With PET-OMAD-S (machine-learned potential), we obtain for Sc₁₂Ir₂Te₃Se (space group P6̄) a transverse wave speed c_T in a polycrystalline solid of 2.440 km/s and a Debye temperature Θ_D from the average sound velocity of 294.5 K.
Calculations on substitutional Zn on the Ga site in Zr₄GaSb (space group P4/mcc) (1 of 4 replaced) with r2SCAN+SOC (remark: doubtful: it includes the strain energy of another functional's geometry) yield a substitutional energy of 1.13 eV.
Calculations on Cd₃MgS₃Se (space group Pmm2) with PBEsol yield a directional harmonic mean hole mass ⟨1/m_h*⟩⁻¹ of 0.364 mₑ.
Calculations on the (101̄1) surface of Au₆Cu₇ (space group R3̄m) (12.6 Å slab) with r2SCAN+SOC yield a theoretical E_g of 0.00 eV.
Calculations on the neutral B interstitial in Ta₃Ru₄Cu (space group Pmmm) (periodic cell with 32 atoms) with HSE06 yield an electronic DOS in a window of about ±0.4 eV centered on the Fermi energy of 0.352 states/eV per atom.
Calculations on Zr substituting for Tm in NaTmS2 (space group R-3m) (25% Zr) with SCAN+rVV10 yield an electronic DOS in a window of about ±0.4 eV centered on the Fermi energy of 0.328 states/eV per atom, a spin polarisation of the electronic states near the Fermi level of -88.59 %, a total spin magnetic moment of the cell of 5 μ_B and a largest atomic spin magnetic moment of 1.669 μ_B.
With HSE06, we obtain for MoGeO₄ (space group I4₁md) (remark: doubtful) a theoretical E_g of 0.51 eV.
Calculations on the (010) surface of V₄Ni₂P₃ (space group Amm2) (20.9 Å slab) with PBEsol yield an E_vac − E_F of 4.21 eV.
Calculations on the (112̄0) surface of RbCoBiCl₆ (space group P312) (10.0 Å slab) with r2SCAN+rVV10 yield a VBM depth below vacuum of 6.09 eV.
With OFR2, we obtain for the (010) surface of Ga₃Al₂P₂Sb₃ (space group Cm) (8.3 Å slab) an E_vac − E_CBM of 3.98 eV.
Calculations on BaCo₂Ga₅ (space group Immm) with PET-OMat-S (machine-learned potential) yield a volume of 19.2 A^3/atom.
With PBEsol, we obtain for Mg₂Pd₅Ag₅ (space group C2/m) a volume of 15.7 A^3/atom.